## Nb-doped 2H-MoTe2 (P63/mmc) with 3.12% of Mo sites substituted (4.1×10²⁰ cm⁻³), bulk layered crystal, periodic array of neutral dopants, at the undoped r2SCAN+rVV10 lattice, no spin-orbit coupling
LAK on r2SCAN+rVV10 geometries results
remark: not checked against measurements; the sampled k-points may miss some valleys
distance of EF below the VB edge (undoped host, equal number of holes, jellium countercharge): 0.106 eV

## Mg-doped InP (F-43m, 6.1×10²⁰ cm⁻³, 3.12% of In sites substituted), periodic array of neutral dopants, at the undoped r2SCAN+rVV10 lattice, no spin-orbit coupling
LAK on r2SCAN geometries results
remark: not checked against measurements
Fermi level position below the valence band maximum: 0.158 eV
E_CBM − EF: 1.799 eV

## Si-doped InP (F-43m, 6.1×10²⁰ cm⁻³, 3.12% of P sites substituted), periodic array of neutral dopants, at the undoped r2SCAN+rVV10 lattice, no spin-orbit coupling
LAK on r2SCAN geometries results
remark: not checked against measurements
hole Fermi energy Ev − EF of the undoped host at equal hole density in the rigid-band approximation: 0.166 eV
D(EF) for rigid bands of the pure host at matched hole density: 5.7e+21 per eV per cm³

## Zn-doped GaAs (F-43m, 8.1×10²⁰ cm⁻³, 3.7% of Ga sites substituted), periodic array of neutral dopants, at the undoped r2SCAN lattice, no spin-orbit coupling
HSE06 on r2SCAN geometries results
remark: not checked against measurements
distance of EF below the VB edge (undoped host, equal number of holes, jellium countercharge): 0.264 eV

## 2H-WS2 (P63/mmc) with P on 1% of the S sites (3.7×10²⁰ cm⁻³), bulk layered crystal, periodic array of neutral dopants, at the undoped r2SCAN+rVV10 lattice, no spin-orbit coupling
LAK on r2SCAN+rVV10 geometries results
remark: not checked against measurements
Fermi level position below the valence band maximum: 0.254 eV
E_CBM − EF: 1.407 eV

## V-doped 2H-WS2 (P63/mmc) with 2% of W sites substituted (3.7×10²⁰ cm⁻³), bulk layered crystal, periodic array of neutral dopants, at the undoped r2SCAN+rVV10 lattice, no spin-orbit coupling
LAK on r2SCAN+rVV10 geometries results
remark: not checked against measurements
Fermi level position below the valence band maximum: 0.250 eV
E_CBM − EF: 1.408 eV

## substitutionally doped 2H-MoSe2 (P63/mmc, Ta on Mo, site fraction 12.5%, N_Ta = 2.0×10²¹ cm⁻³), bulk layered crystal, periodic array of neutral dopants, at the undoped r2SCAN+rVV10 lattice, no spin-orbit coupling
HSE06 on r2SCAN+rVV10 geometries results
remark: not checked against measurements; the sampled k-points may miss some valleys
distance of EF below the VB edge (undoped host, equal number of holes, jellium countercharge): 0.482 eV

## Nb-doped 2H-WS2 (P63/mmc) with 4.17% of W sites substituted (7.7×10²⁰ cm⁻³), bulk layered crystal, periodic array of neutral dopants, at the undoped r2SCAN+rVV10 lattice, no spin-orbit coupling
LAK on r2SCAN+rVV10 geometries results
remark: not checked against measurements
hole Fermi energy Ev − EF of the undoped host at equal hole density in the rigid-band approximation: 0.437 eV
D(EF) for rigid bands of the pure host at matched hole density: 3e+21 per eV per cm³

## SiGe (F-43m) with In on 1.56% of the Ge sites (3.7×10²⁰ cm⁻³), ordered alloy, periodic array of neutral dopants, at the undoped r2SCAN lattice, no spin-orbit coupling
TASK on r2SCAN geometries results
remark: not checked against measurements
distance of EF below the VB edge (undoped host, equal number of holes, jellium countercharge): 0.213 eV

## Ga-doped SiGe (F-43m, 8.7×10²⁰ cm⁻³, 3.7% of Si sites substituted), ordered alloy, periodic array of neutral dopants, at the undoped r2SCAN lattice, no spin-orbit coupling
LAK on r2SCAN geometries results
remark: not checked against measurements
hole Fermi energy Ev − EF of the undoped host at equal hole density in the rigid-band approximation: 0.321 eV
D(EF) for rigid bands of the pure host at matched hole density: 4.4e+21 per eV per cm³

## P6₃mc phase of GaN with 1.39% of its gallium atoms replaced by beryllium (6.1×10²⁰ cm⁻³), periodic array of neutral dopants, at the undoped r2SCAN lattice, no spin-orbit coupling
TASK on r2SCAN geometries results
remark: not checked against measurements
hole Fermi energy Ev − EF of the undoped host at equal hole density in the rigid-band approximation: 0.106 eV
D(EF) for rigid bands of the pure host at matched hole density: 9.2e+21 per eV per cm³

## Ga-doped Si (Fd-3m, 2.3×10²⁰ cm⁻³, 0.463 at.% substitutional Ga), periodic array of neutral dopants, at the undoped r2SCAN lattice, no spin-orbit coupling
TASK on r2SCAN geometries results
remark: not checked against measurements
Fermi level position below the valence band maximum: 0.126 eV
E_CBM − EF: 1.112 eV

## SiGe (F-43m) with B on 6.25% of the Ge sites (1.5×10²¹ cm⁻³), ordered alloy, periodic array of neutral dopants, at the undoped r2SCAN lattice, no spin-orbit coupling
r2SCAN meta-GGA results
remark: not checked against measurements
Fermi level position below the valence band maximum: 0.438 eV
E_CBM − EF: 1.179 eV

## Be-doped InP (F-43m, 3.1×10²⁰ cm⁻³, 1.56% of In sites substituted), periodic array of neutral dopants, at the undoped r2SCAN+rVV10 lattice, no spin-orbit coupling
TASK on r2SCAN geometries results
remark: not checked against measurements
hole Fermi energy Ev − EF of the undoped host at equal hole density in the rigid-band approximation: 0.116 eV
D(EF) for rigid bands of the pure host at matched hole density: 4e+21 per eV per cm³

## 2H-MoSe2 (P63/mmc) with Nb on 2% of the Mo sites (3.2×10²⁰ cm⁻³), bulk layered crystal, periodic array of neutral dopants, at the undoped r2SCAN+rVV10 lattice, no spin-orbit coupling
r2SCAN on r2SCAN+rVV10 geometries results
remark: not checked against measurements
distance of EF below the VB edge (undoped host, equal number of holes, jellium countercharge): 0.179 eV

## Si-doped InP (F-43m, 3.1×10²⁰ cm⁻³, 1.56% of P sites substituted), periodic array of neutral dopants, at the undoped r2SCAN+rVV10 lattice, no spin-orbit coupling
LAK on r2SCAN geometries results
remark: not checked against measurements
distance of EF below the VB edge (undoped host, equal number of holes, jellium countercharge): 0.105 eV